Computed values

* NbSSe, Bi_Se center in a sheet, 1 in 12: MACE-MPA-0 (machine-learned potential) substitution energy E_sub 1.26 eV
* trigonal Te in P3_121, I_Te center, under +1.2% of biaxial strain in the (0001) plane, 1 in 27: DFT-PBE (remark: doubtful: it includes the strain energy of another functional's geometry) substitution energy E_sub 0.16 eV
* ordered Hf0.75Zr0.25N in Pm-3m, S_N center (next to 4 Hf and 2 Zr), 1 in 16: AM05 (remark: doubtful: it includes the strain energy of another functional's geometry) substitution energy E_sub 3.06 eV
* ordered Ga0.5Al0.5As in Pmn2_1, Sn_Ga center, 1 in 8: DFT-PBEsol (remark: doubtful: it includes the strain energy of another functional's geometry) substitution energy E_sub 1.44 eV
* wurtzite InN in P6_3mc, S_N center, 1 in 18: SevenNet-0 (machine-learned potential) substitution energy E_sub -0.45 eV
* 2H-SiC in P63mc, Sb substituting for C, 1 in 24: SevenNet-l3i5 (machine-learned potential) substitution energy E_sub 4.98 eV
* ordered SnS1.5Se0.5 in P3m1, I_Se center, 1 in 4: PBE+D3(BJ) (remark: doubtful) substitution energy E_sub -0.09 eV
* double perovskite Ba2ScNbO6, La_Sc center, 1 in 4: DFT-r2SCAN (remark: doubtful) substitution energy E_sub 2.28 eV
* ZrSn3S8 in R-3m, Se_S center (next to 3 Sn), 1 in 16: DFT-PBEsol substitution energy E_sub 0.16 eV
* PdAu2Cu5 in P4/mmm, Ag substituting for Au (next to 8 Cu and 4 Pd), 1 in 8: MACE-MPA-0 (machine-learned potential) substitution energy E_sub 0.35 eV
* Nb2CP MAX phase, Mo_Nb center, 1 in 16: rSCAN (remark: doubtful: it includes the strain energy of another functional's geometry) substitution energy E_sub 1.31 eV
* Ag2GaAlO4 in P-3m1, Sn_Ga center, 1 in 4: DFT-PBEsol substitution energy E_sub 1.97 eV
* cubic TaC, O_C center, 1 in 16: DFT-PBE substitution energy E_sub -2.14 eV
* InGa2P2As in P3m1, Ge_P center (next to 3 Ga and 1 In), 1 in 8: DFT-PBE (remark: doubtful: it includes the strain energy of another functional's geometry) substitution energy E_sub 1.27 eV
* ordered Ge1.5Si1.5N4 in Pm, Al_Ge center (site 2 of 3), 1 in 6: DFT (LDA) (remark: doubtful: it includes the strain energy of another functional's geometry) substitution energy E_sub -0.92 eV
* Hf3S5Se in P3m1, P_S center (site 5 of 5), 1 in 20: PBE+D3(BJ) substitution energy E_sub 2.75 eV